formula	space group	case	method	remark	result
GaN(10-10) with coadsorbed NH₂ (one on each surface Ga) and H (one on each surface N)	-	etch step *Ga + *NH2 + HF(g) + H2O(g) → *Ga-F + H2O(g) + NH3(g) (HF turning NH2 into NH3, with H2O as the proton's relay), 0.99 nm² cell	HSE06-D3(BJ)//r²SCAN+rVV10	not checked against measurements; a better way to the gas may need less	overall barrier (largest rise from any state to a later one, desorption included) 0.90 eV
h-BN	P63/mmc	Al on B's site next to a vacancy of N, at the measured lattice, charge 0, spin 1/2, about C2 symmetry, nucleus: Al with 2 N at 1.79 Å, part of the defect, 2.19 Å from the atom with the most spin	r²SCAN on HSE06 geometries	-	quadrupole coupling eQVzz/h of ²⁷Al 32.4 MHz; net spin on the atom (in its Voronoi cell) 0.116 electrons
interstitial H near the interface of orthorhombic HfO2(100) on amorphous Al2O3	-	3.5 Å into the amorphous Al2O3 from interface 1, bonded to 1 O at charge +1, bonded to 2 Al at charge -1	hybrid DFT (HSE06)	one site in one model; its depth differs with its charge; this method missed its lab check	transition level above valence band of orthorhombic HfO2 (+1/-1) 4.12 eV; transition level below conduction band of orthorhombic HfO2 (+1/-1) 1.91 eV; transition level above valence band of amorphous Al2O3 (+1/-1) 3.68 eV; transition level below conduction band of amorphous Al2O3 (+1/-1) 1.76 eV
gas-phase protolysis Ti(N(CH3)2)2Cl2 + CH3OH → Ti(N(CH3)2)2(CH3O)Cl + HCl	-	-	transition-state theory with Eckart tunneling on PBE0-D3(BJ)//ωB97X-D3(BJ)	the same calculation in ωB97M-V missed its lab check on rates	log10 of the rate constant in cm³ molecule⁻¹ s⁻¹ (100 °C, high-pressure limit) -16.5; log10 of the rate constant in cm³ molecule⁻¹ s⁻¹ (200 °C, high-pressure limit) -16.2; log10 of the rate constant in cm³ molecule⁻¹ s⁻¹ (300 °C, high-pressure limit) -15.9; log10 of the rate constant in cm³ molecule⁻¹ s⁻¹ (400 °C, high-pressure limit) -15.7
amorphous multicomponent oxide with In, Ga and Zn cations in a mole ratio of 1:3:6	-	In atom (bonded to 5 O; 3.72 Å from the defect) at interstitial H (charge -1; as H on metal; nearest metals Zn at 1.6 Å, Zn at 1.8 Å, Ga at 2.5 Å, Zn at 3.1 Å and In at 3.2 Å)	DFT (r2SCAN)	such values missed their lab check, which had only other elements; a learned potential made the glass; usually not the lowest form at this charge	quadrupole coupling C_Q of ¹¹⁵In 170 MHz; field-gradient asymmetry η 0.54
an O vacancy near the interface of amorphous SiO2 on β-Ga2O3(-201)	-	1.3 Å into the amorphous SiO2 from interface 2, at a site bonded to 2 Si	hybrid DFT (HSE06)	one site in one model; a metastable level; this method missed its lab check; includes rebonding	vertical level above valence band of β-Ga2O3 (charge 0 to +1) 0.80 eV; relaxation energy after the vertical transition (charge 0 to +1) 2.04 eV; mass-weighted displacement ΔQ between the charge states (+1/0) 17.1 amu^½ Å
NH₃-assisted hydrolysis of the Si–H bond of the silicon cluster model Si(SiH₃)₂F-H in aqueous solution	-	3 further explicit waters, etchant at 1 mol/L, associative path	PBE0-D3(BJ)/SMD//B3LYP-D4	this method missed its lab check	Gibbs energy barrier at 25 °C (largest rise from the reactants or any minimum reached first) 42.8 kJ/mol; log10 of the Eyring rate per bond in s⁻¹ (25 °C, 1 mol/L of etchant) 5.3
B–O bond scission by F⁻(aq) in the B(OH)₂–OSi(OH)₃ cluster model of borosilicate glass	-	2 further explicit waters, etchant at 1 mol/L, associative path	LC-ωPBE-D3(BJ)/SMD//B3LYP-D4	this method missed its lab check	Gibbs energy barrier at 25 °C (largest rise from the reactants or any minimum reached first) 77.7 kJ/mol; log10 of the Eyring rate per bond in s⁻¹ (25 °C, 1 mol/L of etchant) -0.8
the reaction Cu(hfac)(vtms)* + H* → Cu(vtms)* + Hhfac* on Cu(111)	-	Hhfac: hexafluoroacetylacetone (enol), hfac: hexafluoroacetylacetonate, vtms: vinyltrimethylsilane, SiC5H12	RPBE//rev-vdW-DF2	the saddle is only one stage's, and another may be higher; DFT didn't follow the whole path	activation barrier from the separately adsorbed reactants 0.80 eV
amorphous In-Ga-O with In:Ga = 1:1	-	Ga atom (with a share of the trapped electrons; neighbours O at 1.91, 1.92, 2.04 and 2.08 Å; nearest metal Ga at 3.00 Å; 1.52 Å from the defect) at an O vacancy (charge 0; the missing O was bonded to 3 In and 1 Ga; nearest metals Ga at 1.5 Å, In at 2.0 Å, In at 2.4 Å, In at 2.5 Å and Ga at 3.5 Å)	HSE06 on r²SCAN geometries	such values missed their lab check; a learned potential made the glass	quadrupole coupling C_Q of ⁷¹Ga -18.5 MHz; field-gradient asymmetry η 0.42
alpha-Al₂O₃	R-3c, No. 167	Co at an interstitial site, charge -1, atom: Al with 4 O at 1.77 to 2.02 Å and 1 Co at 2.07 Å, 2.1 Å from the defect	DFT (r2SCAN)	-	Bader charge of Al (ground state) 2.38 e; change in the Bader charge of Al (from the perfect crystal) -0.13 e
wet-etch reaction in which aqueous HF₂⁻ breaks the Ge-Ge bond of germanium modeled as a Ge(GeH₃)(OH)F-GeH₃ cluster	-	3 further explicit waters, etchant at 1 mol/L, associative path	LC-ωPBE-D3(BJ)/SMD//B3LYP-D4	this method missed its lab check; no saddle was found, so a constrained structure stands in for it	Gibbs energy of the second transition state relative to the separated reactants (Ge-Ge breaks, 25 °C) 145.4 kJ/mol
a single Os adatom on Pt(100)	-	-	r²SCAN+rVV10	the adatom is metastable, as it's lower once it enters or rearranges the surface	distance to the nearest Pt atom (at its lowest site) 2.49 Å; height above the clean surface's outermost atom (at its lowest site) 1.48 Å; Bader charge (at its lowest site) 0.43 e; magnitude of its Hirshfeld spin moment (at its lowest site) 2.52 μB
diamond cubic Si	-	substitutional Au atom neighboring Mn at an interstitial site, charge -1, spin 5/2, about C3v symmetry, nucleus: Si with 4 Si at 2.32 to 2.36 Å, 4.82 Å from the atom with the most spin, mean of 3 alike	hybrid DFT (HSE06)	sensitive to the k-mesh	net spin on the atom (in its Voronoi cell) 0.033 electrons; net s spin on the atom (in its PAW sphere) 0.005 electrons; net p spin on the atom (in its PAW sphere) 0.012 electrons; net d spin on the atom (in its PAW sphere) 0.001 electrons
zinc-blende SiC	-	C-on-Si antisite neighboring a N-on-C substitution, 3C polytype, charge 0, spin 1/2, about C3v symmetry, nucleus: C with 4 Si at 1.87 to 1.89 Å, 3.55 Å from the atom with the most spin, mean of 3 alike	r²SCAN on HSE06 geometries	-	net spin on the atom (in its Voronoi cell) 0.001 electrons
fluorinated rutile SnO2(110), with 9.3 F per nm²	-	reaction Sn* + 4 F* + 4 Htfac(g) → Sn vacancy + Sn(tfac)4(g) + 4 HF(g) (tfac = trifluoroacetylacetonate) at a top Sn atom (originally bonded to 5 O and 1 F), 1.29 nm² cell	r²SCAN+rVV10	this method missed its lab check on which materials etch; sensitive to the slab's thickness; the last uptake includes an O atom's return to its site	overall reaction energy per atom removed 5.81 eV
amorphous multicomponent oxide with In, Ga and Zn cations in a mole ratio of 1:3:2	-	O atom (bonded to 2 Ga and 1 Zn at 1.82 to 1.95 Å), defect-free, quenched sample 8	HSE06 on r²SCAN geometries	such values missed their lab check; a learned potential made the glass	quadrupole coupling C_Q of ¹⁷O 4.75 MHz
rutile GeO₂	P4₂/mnm, No. 136	Cu-on-Ge substitution, charge +1, spin 2, about C2v symmetry, nucleus: O with 1 Cu at 1.98 Å and 2 Ge at 1.98 to 2.04 Å, 1.98 Å from the atom with the most spin, mean of 2 alike	hybrid DFT (HSE06)	-	isotropic ¹⁷O hyperfine coupling a -24.8 MHz; axial ¹⁷O hyperfine coupling b (A∥ = a + 2b) -29.6 MHz; quadrupole coupling eQVzz/h of ¹⁷O -11.4 MHz; field-gradient asymmetry η 0.19; net spin on the atom (in its Voronoi cell) 0.942 electrons; net s spin on the atom (in its PAW sphere) 0.018 electrons
pristine (001) facet of m-HfO₂	-	Cl atom (in Cl4Ta; bonded to Ta; one of 2 alike) of reacted TaCl5 (split into Cl4Ta (on Hf and O) and Cl (on Hf)), coverage 0.95 per nm²	r²SCAN ΔSCF on r²SCAN+rVV10 geometries	not checked against measurements; the surface is metastable, as it has a lower form; other products may be lower	core-level Cl 2p3/2 binding-energy shift (relative to Cl bonded to Ta in gaseous TaCl5, a mean over 5 such atoms) -2.01 eV; initial-state part of the Cl 2p3/2 shift (relative to Cl bonded to Ta in gaseous TaCl5, a mean over 5 such atoms) -0.97 eV; final-state (screening) part of the Cl 2p3/2 shift (relative to Cl bonded to Ta in gaseous TaCl5, a mean over 5 such atoms) -1.04 eV
amorphous In-Ga-Zn oxide (In:Ga:Zn = 2:1:3)	-	O atom (bonded to 2 In and 1 Zn; 3.75 Å from the defect) at an O vacancy holding two H (charge 0; as two H on metals; the missing O was bonded to 2 In and 2 Zn; nearest metals In at 2.2 Å, In at 2.2 Å, Zn at 2.4 Å, Zn at 3.1 Å and Zn at 3.1 Å)	HSE06 on r²SCAN geometries	such values missed their lab check; a learned potential made the glass	quadrupole coupling C_Q of ¹⁷O 5.28 MHz
clean Ru(0001) surface	-	band of the antisymmetric C-H stretch of CH3 bonded to C (4 modes per cell) at the reacting site after the step ZnEt* → Zn* + Et* (earlier: ZnEt2 dissociates at its bond to Et), 1.0 nm² cell	rev-vdW-DF2	the product may have lower forms	mean length of the stretching bonds 1.102 Å
in-plane W diffusion in the Σ5 (310)/[001] symmetric tilt GB of BCC Mo	-	-	DFT (r2SCAN)	this method missed its lab check	activation energy including any defect formation (along [001]) 3.13 eV; activation energy including any defect formation (along [1-30]) 3.53 eV; activation energy in the easiest direction minus the bulk's -1.58 eV; activation energy in the easiest direction minus the bulk's, plus the segregation energy -1.58 eV
ZrSiO4	I41/amd	F on O's site next to interstitial H, charge -1, spin 1/2, about C1 symmetry, nucleus: Si with 1 H at 1.46 Å, 3 O at 1.65 to 1.68 Å and 1 F at 1.96 Å, 3.63 Å from the atom with the most spin	PBEsol on HSE06 geometries	-	net spin on the atom (in its Voronoi cell) 0.012 electrons
zinc-blende AlAs	-	As vacancy, net spin 0 μB at charge +3 and 1 μB at charge +2	hybrid DFT (HSE06)	one charge is never the lowest (negative U); such energies were too low in their lab check	vertical emission energy if radiative (electron capture at charge +3) 1.19 eV; vertical photoionization energy (hole release from charge +3) 0.89 eV